Calculated properties

| Formula | Space group | System | Functional | Remark | Result |
|---|---|---|---|---|---|
| polar orthorhombic hafnium(IV) oxide | Pca21, orthorhombic | complex of carbon at the oxygen position and tantalum at the hafnium position, charge 0, spin 1/2, on the O site with 3 Hf at a mean 2.10 Å, about C1 symmetry, nucleus: Hf with 6 O at 2.04 to 2.27 Å and 1 C at 2.24 Å, 2.24 Å from the atom with the most spin | r2SCAN on HSE06 geometries | hardly checked against measurements for such a metal; this charge is never the stable one; the electron may be partly the host's own; the isotropic part lacks core polarization | isotropic ¹⁷⁷Hf hyperfine coupling a -15.9 MHz; axial ¹⁷⁷Hf hyperfine coupling b (A∥ = a + 2b) 0.80 MHz |
| C_O near the a-Al2O3/a-InGaZnO4 interface | - | 0.1 Å into the amorphous InGaZnO4 from interface 2 | HISS | one site in one model; the glass itself may hold the carrier; includes a wider rearrangement of the stack; an unsure charge correction; its depth differs with its charge; the same calculation in HSE06 missed its lab check | transition level above valence band of amorphous InGaZnO4 (+6/+4) 3.29 eV; transition level above valence band of amorphous InGaZnO4 (+4/0) 3.34 eV |
| Zn_Ti substitutional defect in amorphous Ti47N33O20 | - | mean over sites | RPBE on r2SCAN geometries | not checked against measurements; a learned potential made the glass; some hops end in hardly any well; only 1 site gave a value; sites were chosen for an easy hop of the host's atom | barrier to hop into a neighbouring Ti vacancy 0.17 eV; activation energy of the vacancy hop relative to Ti's own (barrier difference less binding) -0.83 eV |
| gaseous InMe(NEtMe) | - | name: (ethylmethylamido)(methyl)indium | binary-encounter-Bethe (BEB) theory on G0W0 levels//ωB97X-D3(BJ) | not checked against measurements | electron-impact ionization rate coefficient (Maxwellian electrons, kT = 2 eV) 1.1e-15 m³/s; electron-impact ionization rate coefficient (Maxwellian electrons, kT = 3 eV) 6.4e-15 m³/s; electron-impact ionization rate coefficient (Maxwellian electrons, kT = 5 eV) 3.3e-14 m³/s; electron-impact ionization rate coefficient (Maxwellian electrons, kT = 10 eV) 1.5e-13 m³/s |